DFT (LDA) predicts that Sn-doped polar orthorhombic HfO2 (Pca2₁) with Sn on 6.25% of cation sites ((111) film with ε_xx = ε_yy = -2% in the film plane, one Hf30Sn2O64 SQS supercell, homogeneous reversal, former spacer layers carrying the polarization afterwards and former polar layers acting as spacers) (remark: not checked against measurements) has an E_reversed − E_initial (dopants fixed in place) of 0.0 meV per formula unit and a ½ΔP on switching, c-axis component of 59.9 μC/cm².
CCSD(T)//ωB97X-D3(BJ) predicts that F⁻ loss from gaseous BF3(py) upon electron attachment to leave BF2(py) (py: pyridine) (remark: not checked against measurements) has a thermochemical onset at 0 K of 2.49 eV.
DFT-r2SCAN predicts that an O atom (bonded to 1 In and 2 Zn; to 2 In and 2 Zn without the defect; 2.59 Å from the defect) at an O vacancy (charge +2; the missing O was bonded to 3 In and 1 Zn; nearest metals In at 2.3 Å, Zn at 2.4 Å, In at 2.7 Å, In at 2.8 Å and In at 3.0 Å) in amorphous ternary oxide containing indium and zinc in a mole ratio of 2 to 1 (remark: not checked against measurements; a learned potential made the glass; includes a lasting rearrangement of the glass; without the cell's charged background, about 0.2 eV higher per unit of positive charge; with the core hole its sign may differ) has an initial-state O 1s core-level binding energy shift relative to the O average in the defect-free film of 0.30 eV and an initial-state contribution to the O 1s binding energy shift, referenced to the same atom with no defect present of 0.24 eV.
r2SCAN+rVV10 gives the band of the bend of OH bonded to Si (one mode per cell) at the reacting site after the step O-H* + Hf(OEt)4 → O-Hf(OEt)3* + EtOH on SiO2(101) (α-cristobalite, 4.9 single silanols/nm²) (cell area 1.6 nm²) (remark: the product may have lower forms) a band composition (share of the assigned motion) of 57 %.
binary-encounter-Bethe (BEB) theory on G0W0 levels//ωB97X-D3(BJ) gives gaseous BeMe2 (name: dimethylberyllium) (remark: not checked against measurements) an electron energy at the ionization cross section maximum of 68 eV.
DFT-r2SCAN gives O interstitial near the interfaces of Hf0.5Zr0.5O2 on SiO2 on Si(001) (0.9 Å into the amorphous SiO2 from interface 1, the upper (001) face of Si against SiO2, bonded to 2 Si at charge +1, bonded to 2 Si at charge -2, Fermi level at the VBM of Si, against O2 molecules) (remark: one site in one model; its rebonding leaves an atom further out short of a bond; the defect moves or rebonds away from this site; not converged with the cell's size; not checked against measurements) a formation energy of the 0 charge state of -1.63 eV and a formation energy of the -1 charge state of -1.05 eV.
DFT-HSE06 gives the F_O defect in a-In-Ga-O (In/Ga = 3/1) (O site originally coordinated by Ga (2.01 Å) and three In (2.07, 2.08 and 2.28 Å)) (remark: a learned potential made the glass; not checked against measurements; one site in one model) a Fermi level, counted upwards from the conduction band minimum, at which the ion takes two electrons and parts into a neutral O vacancy and a distant ion (charge +1) of 0.63 eV.
DFT-r2SCAN predicts that an O atom (bonded to 2 In and 2 Zn; 3.95 Å from the defect) at an O vacancy holding one H (charge +1; as H on metal; the missing O was bonded to 3 In and 2 Zn; nearest metals Zn at 1.9 Å, In at 2.1 Å, In at 2.5 Å, In at 2.7 Å and Zn at 2.7 Å) in amorphous ternary oxide containing indium and zinc in a mole ratio of 1 to 2 (remark: such values missed their lab check; a learned potential made the glass) has a nuclear quadrupole coupling constant C_Q of ¹⁷O of -3.31 MHz and an EFG asymmetry parameter η of 0.73.
PBEsol on rescaled r2SCAN geometries gives cleavage on the (110) plane of BP in F-43m (cut between atomic planes 1.60 Å apart, with B and P outermost on both sides) (remark: not checked against measurements) a relaxed W_sep (1×1 cell, total for the two surfaces) of 4.41 J m⁻², an unrelaxed work of separation (both surfaces combined) of 6.04 J m⁻² and a σ_max of the rigid traction–separation curve (estimated at the r²SCAN peak position) of 45.7 GPa.
r2SCAN+rVV10 predicts that monoclinic HfO2, space group P21/c, anion-doped with nitrogen (3.12% of anion sites) and containing 1.56% compensating oxygen vacancies (coherent with the polar phase's (001) plane at -2% biaxial strain, in its own energetically preferred orientation, Hf32O61N2 simulation cell) has an effective coordination number of Hf of 6.6, a mean Hf bond length of 2.107 Å, an effective coordination number of N of 3.8, a mean N bond length of 2.111 Å, an effective coordination number of O of 3.4 and a mean O bond length of 2.106 Å.
transition-state theory on PBEsol with r2SCAN+rVV10's prefactor gives a single Sn adatom on monolayer WSe2 (remark: the same calculation in r2SCAN+rVV10 missed its lab check on barriers) a jump rate per path along the easiest diffusion direction at 25 °C of 8.5e+07 s⁻¹, a jump rate per path along the easiest diffusion direction at 100 °C of 4.6e+08 s⁻¹, a jump rate per path along the easiest diffusion direction at 250 °C of 3.1e+09 s⁻¹ and a jump rate per path along the easiest diffusion direction at 400 °C of 9.1e+09 s⁻¹.
HSE06 on r2SCAN geometries predicts that an O atom (bonded to 2 In and 1 Ga; to 3 In and 1 Ga without the defect; 3.27 Å from the defect) at an O vacancy (charge 0; the missing O was bonded to 4 In; nearest metals In at 1.7 Å, In at 2.1 Å, In at 2.1 Å, In at 2.3 Å and Ga at 3.3 Å) in amorphous In-Ga-Zn oxide (In:Ga:Zn = 3:2:1) (remark: such values missed their lab check; a learned potential made the glass; the sign means little, as η is near 1) has a nuclear quadrupole coupling constant C_Q of ¹⁷O of 2.33 MHz.
LC-ωPBE-D3(BJ)/SMD//B3LYP-D4 with no outer waters and a literature proton hydration energy gives H⁺ release from aqueous [Y(C6H6O7)(H2O)5]⁺ to form dissolved [Y(C6H5O7)(H2O)5] (ligand, in any protonation state: citrate) (remark: the same calculation in ωB97M-V/SMD missed its lab check; the method's mean absolute error on like measurements is 4.1 log units) a negative base-10 logarithm of the acid dissociation constant at 25 °C of 3.9.
DFT-r2SCAN predicts that Nb migration by the interstitial mechanism in Ta2AlC in P63/mmc (remark: not checked against measurements) has an in-plane migration barrier, (001) plane of 1.43 eV, an upper bound on the barrier to 3D long-range migration, E_m of 7.10 eV and a formation energy of the highest transition state for Nb migration, referenced to bulk Nb of 4.14 eV.
r2SCAN+rVV10//rev-vdW-DF2 gives the reaction Si2H6* → SiH3SiH2* + H* on Si-terminated TaSi2(10-12) precovered with 6.5 I per nm² (1.53 nm² cell) (remark: the same calculation in rev-vdW-DF2 missed its lab check on clean surfaces' barriers; the surface itself rearranges; an adsorbed state may be short-lived; the layer rearranges into a higher form than its reference, and a lower one may exist; the search may have missed a lower arrangement of the layer) an activation barrier relative to the adsorbed reactant of 1.30 eV and an activation barrier for the back reaction starting from separately adsorbed products of 0.36 eV.
HSE06 on r2SCAN geometries gives a Ga atom (bonded to 4 O; 3.91 Å from the defect) at an O vacancy (charge 0; the missing O was bonded to 3 Ga; nearest metals Ga at 1.9 Å, Ga at 2.2 Å, Ga at 2.4 Å, Ga at 2.6 Å and Ga at 3.9 Å) in amorphous ternary oxide containing indium and gallium in a mole ratio of 1 to 5 (remark: such values missed their lab check; a learned potential made the glass) a NQCC C_Q for Ga-71 of 23.6 MHz.
harmonic transition-state theory on optB88-vdW//rev-vdW-DF2 predicts that CH3NCH(ads) → CH3N(ads) + CH(ads) on Ni2Al3(10-11) with Al termination (remark: the same calculation in rev-vdW-DF2 missed its lab check on barriers) has a log₁₀ of the forward rate constant k_f (s⁻¹) at 200 °C of -1.3, a log₁₀ of the forward rate constant k_f (s⁻¹) at 300 °C of 1.4, a log₁₀ of the forward rate constant k_f (s⁻¹) at 400 °C of 3.3 and a log10(k_rev/s⁻¹) at 300 °C, per site at unit coverages of -9.7.
r2SCAN+rVV10 gives Zn-doped polar orthorhombic Hf0.5Zr0.5O2 (Pca2₁) with Zn on 3.12% of cation sites and charge-compensating vacancies on 1.56% of O sites (Zr16Hf15ZnO63 SQS supercell, one configuration, matched to the polar phase's (001) plane at -2% biaxial strain, own lowest-energy orientation) (remark: not checked against measurements) a total energy relative to the ferroelectric orthorhombic (Pca2_1) film of -24.7 meV per formula unit.
DFT-r2SCAN gives zb-GaN with 18.8% of the cations replaced by Ca and 6.25% of the N sites left vacant for charge compensation (zero pressure, one Ga39Ca9N45 SQS) (remark: the same calculation in HSE06 missed its lab check) a calculated energy band gap (counting any defect levels) of 1.0 eV.
DFT-r2SCAN gives an O atom (bonded to 4 Zn; 3.62 Å from the defect) at an O vacancy holding two H (charge 0; as two H on metals; the missing O was bonded to 4 Zn; nearest metals Zn at 1.9 Å, Zn at 1.9 Å, Zn at 2.3 Å, Zn at 2.4 Å and Zn at 3.1 Å) in amorphous In-Zn oxide (In:Zn = 1:5) (remark: such values missed their lab check; a learned potential made the glass; the sign means little, as η is near 1) a nuclear quadrupole coupling constant C_Q of ¹⁷O of 1.36 MHz and an EFG asymmetry parameter η of 0.95.
r2SCAN+rVV10 gives the clean Rh(111) surface after uptake of 4.0 I atoms/nm² (0.75 nm² surface cell) (remark: from a provisional projection; r2SCAN+rVV10's magnetism here may be an artefact) an ICOHP averaged over the bonds from added I in a face-centred cubic (fcc) hollow to its 3 Rh neighbours of -1.79 eV and an average ICOBI-derived bond order between an added I atom in an fcc hollow and its 3 bonded Rh neighbors of 0.31.
r2SCAN on HSE06 geometries gives the Zn_Sn–H_i pair in rutile tin(IV) oxide in No. 136 (charge 0, spin 1/2, about C1 symmetry, nucleus: O with 2 Sn at 2.15 to 2.16 Å and 1 Zn at 2.35 Å, with the most spin) a ¹⁷O quadrupole coupling constant of -11.9 MHz and an integrated spin magnetization in the atom's Voronoi volume of 0.818 electrons.
r2SCAN+rVV10 predicts that the band of the Si-H stretch of SiH bonded to three Ru (one mode per cell) at the reacting site before the step SiH2* → SiH* + H* (earlier: SiH4 dissociates at its bond to H, then the fragment gives H to the face) on clean Ru(0001) surface (cell area 1.0 nm²) (remark: not checked against measurements; one H had left the Si atom beforehand, which the equation doesn't show) has an infrared intensity per cell for polarization perpendicular to the surface of 40 km/mol.
DFT-r2SCAN gives (100) cleavage with Si replacing Mo atoms at the fracture plane in Mo (molybdenum) in No. 229 (Si areal density 2.52 nm⁻², i.e. 1 per 4 in-plane primitive cells, uncharged cell, interlayer spacing 1.58 Å at the cut) (remark: not checked against measurements; r2SCAN probably overstates the clean faces' magnetism) a change in unrelaxed cleavage energy per Si atom with respect to the pristine crystal of -1.55 eV, a peak tensile stress in unrelaxed cleavage of 40.9 GPa and a change in peak cohesive stress (σ_max − σ_max,pure)/σ_max,pure of -4.5 %.